When Pb2SeTe (space group R-3m) is calculated with PBEsol, the minimum optical phonon frequency ω$_{min}$ at the Γ point (imaginary modes negative) is 47.31 cm-1.
We ran LDA on rock salt WC ((110) biaxial strain, ε$_{∥}$ = -1.5%, ε$_{⊥}$ = 0) and found that its calculated bandgap is 0.00 eV. As measured, unstrained WC (cubic, Fm-3m) has a band gap of 0 eV (a metal, no gap).
We ran PBEsol on InGaAl2P4 (space group P3m1) (ordered P3m1 structure with 10% unlike-atom pairs) and found that its ρ$_{calc}$ is 3.494 g/cc, its mean distance to the closest neighbouring atom is 2.384 angstrom, its a is 3.921 angstrom and its cell parameter along the c axis is 25.87 angstrom.
We ran PBEsol on Mo$_{7}$RuN$_{8}$ (space group P$\bar{3}$m1) (biaxially strained by -0.5% in the (0001) plane) and found that its a is 2.817 angstrom, its cell parameter along the c axis is 22.59 angstrom, its ρ$_{calc}$ is 9.467 g/cc, its mean distance to the closest neighbouring atom is 2.132 angstrom, its shortest Ru–neighbor distance in the first coordination shell is 2.201 angstrom and its largest Ru–ligand distance in the first coordination shell is 2.201 angstrom.
We ran PW91 on orthorhombic perovskite SrZrO$_{3}$ (space group Pnma) (remark: doubtful: it includes the strain energy of another functional's geometry) and found that its E$_{form}$ is -3.48 eV atom⁻¹. As measured, it has a formation enthalpy of -1767.3 kJ/mol (298 K).
When Bi2O3 (space group Fd-3m) is calculated with r²SCAN+D3(BJ), the G$_{VRH}$ is 21.88 GPa, the polycrystalline Young's modulus (Hill) is 55.78 GPa, the elastic stiffness coefficient c$_{11}$ is 64.75 GPa, the elastic stiffness coefficient c$_{12}$ is 29.50 GPa and the elastic stiffness coefficient c$_{44}$ is 25.29 GPa. When Bi2O3 (β (tetragonal)) is measured, the Young's modulus is 90 GPa (490 nm film on fused quartz, (021) oriented, nanoindentation).
We ran PBE on Ta2Nb2AsP3 (space group C2) (remark: doubtful) and found that its electronic density of states near the Fermi level (within about 0.2 eV) is 0.105 states/eV per atom.
When BiOI (space group Pnma) is calculated with PBE+D3(BJ), the directionally averaged hole effective mass (harmonic mean) is 0.790 mₑ.
We ran PBE on Pb2HfRuO6 (space group I4mm) and found that its electronic density of states near the Fermi level (within about 0.2 eV) is 0.288 states/eV per atom, its spin polarization around the Fermi energy is -90.00 % and its largest atomic spin magnetic moment is 1.319 Bohr magnetons.
We ran r²SCAN+SOC on LiOsCa$_{2}$O$_{6}$ (space group Fm$\bar{3}$m) (pressure: 6 GPa) and found that its electronic density of states near the Fermi level (within about 0.2 eV) is 0.409 states/eV per atom.
We ran PET-OMat-S (machine-learned potential) on HfCrN$_{2}$ (space group P$\bar{6}$) (remark: not the ground state) and found that its volume is 10.7 Å^3/atom.
When Ba2AlTaO6 (space group P4/mmm) (+5.4% shear strain between [100] and [001]) is calculated with PBEsol (remark: doubtful), the directionally averaged hole effective mass (harmonic mean) is 1.429 mₑ.